Calculated properties

H2 adsorbed on H-precovered (21.4 nm⁻²) Al-terminated Al3Ti(110) (slab cell with a surface area of 1.4 nm²) was studied in RPBE//rev-vdW-DF2 (remark: the same calculation in rev-vdW-DF2 missed its lab check on clean surfaces), where its adsorption energy E_ads (negative = bound) equals 0.02 eV and its ΔΔE_ads vs. clean surface (positive = weaker binding) equals 0.01 eV.